Within GGA-PBE, Sc2Mn9Co3P7 (Pm) is found to have a heat of formation of -0.75 eV per atom. AlCu (No. 129) was studied in GGA-PBE, where its mean density of states in a window of roughly ±0.2 eV centred on E$_{F}$ equals 0.236 states/eV per atom and its ⟨v$_{F}$⟩ equals 8.891 10⁵ m/s.